Within DFT (PBEsol), trigonal NbTiN (space group P31m) (keeping the NbVN lattice) is found to have a 300 K lattice-scattering resistivity in the basal plane of 52.91 uOhm cm, a c-axis ρ_e-ph at 300 K of 44.23 uOhm cm, a λ_ep of 0.235 and a conduction-electron mean free path at 300 K of 6.268 nm. Experimentally, unstrained Au (Fm-3m) has a resistivity of 2.35 μΩ cm (bulk) and an electron–phonon coupling constant of 0.13 (femtosecond pump-probe reflectivity). Experimentally, unstrained Au (fcc, Fm-3m) has a resistivity of 2.22 μΩ cm (298 K). Within r2SCAN meta-GGA, face-centered cubic Au (under uniaxial strain of +1.5% in the [111] direction, other dimensions fixed) is found to have a 300 K lattice-scattering resistivity in the basal plane of 3.170 uOhm cm, a c-axis ρ_e-ph at 300 K of 3.339 uOhm cm, a λ_ep of 0.232 and a conduction-electron mean free path at 300 K of 27.63 nm. Within r2SCAN meta-GGA, Hf4RhIn (space group P4/mmm) is found to have a 300 K lattice-scattering resistivity in the basal plane of 24.85 uOhm cm, a c-axis ρ_e-ph at 300 K of 103.9 uOhm cm, a λ_ep of 0.410 and a conduction-electron mean free path at 300 K of 5.503 nm. tetragonal MgY2 (space group P4/mmm) was studied in r2SCAN meta-GGA, where its 300 K lattice-scattering resistivity in the basal plane equals 106.5 uOhm cm, its c-axis ρ_e-ph at 300 K equals 130.5 uOhm cm, its λ_ep equals 0.668 and its conduction-electron mean free path at 300 K equals 1.835 nm. Within r2SCAN meta-GGA, CoIr2Si6 (space group P-3m1) is found to have a 300 K lattice-scattering resistivity in the basal plane of 19.74 uOhm cm, a c-axis ρ_e-ph at 300 K of 45.52 uOhm cm, a λ_ep of 0.734 and a conduction-electron mean free path at 300 K of 5.361 nm. Within r2SCAN meta-GGA, rhombohedral RhCu5 (space group R32) is found to have a 300 K lattice-scattering resistivity in the basal plane of 5.875 uOhm cm, a c-axis ρ_e-ph at 300 K of 8.106 uOhm cm, a λ_ep of 0.136 and a conduction-electron mean free path at 300 K of 17.49 nm. Within DFT (PBEsol), LaNi2Mg (space group R-3m) (on the lattice of LaNi2In) is found to have a 300 K lattice-scattering resistivity in the basal plane of 22.37 uOhm cm, a c-axis ρ_e-ph at 300 K of 55.34 uOhm cm, a λ_ep of 0.341 and a conduction-electron mean free path at 300 K of 5.387 nm. tetragonal TaW2Ti2 (space group I4/mmm) (keeping the TaW2Mo2 lattice) was studied in r2SCAN meta-GGA, where its 300 K lattice-scattering resistivity in the basal plane equals 39.90 uOhm cm, its c-axis ρ_e-ph at 300 K equals 80.43 uOhm cm, its λ_ep equals 1.583 and its conduction-electron mean free path at 300 K equals 1.808 nm. YZrIn (space group I4mm) was studied in r2SCAN meta-GGA, where its 300 K lattice-scattering resistivity in the basal plane equals 36.81 uOhm cm, its c-axis ρ_e-ph at 300 K equals 78.90 uOhm cm, its λ_ep equals 0.469 and its conduction-electron mean free path at 300 K equals 3.999 nm. ZrWIr6 (space group P-6m2) was studied in r2SCAN meta-GGA, where its 300 K lattice-scattering resistivity in the basal plane equals 11.79 uOhm cm, its c-axis ρ_e-ph at 300 K equals 9.806 uOhm cm, its λ_ep equals 0.256 and its conduction-electron mean free path at 300 K equals 14.09 nm. tetragonal ScAu2Sb (space group I4/mmm) was studied in r2SCAN meta-GGA, where its 300 K lattice-scattering resistivity in the basal plane equals 36.53 uOhm cm, its c-axis ρ_e-ph at 300 K equals 20.77 uOhm cm, its λ_ep equals 0.803 and its conduction-electron mean free path at 300 K equals 4.681 nm. Within DFT (PBEsol), hexagonal RuRh (space group P-6m2) is found to have a 300 K lattice-scattering resistivity in the basal plane of 8.957 uOhm cm, a c-axis ρ_e-ph at 300 K of 10.06 uOhm cm, a λ_ep of 0.467 and a conduction-electron mean free path at 300 K of 6.018 nm.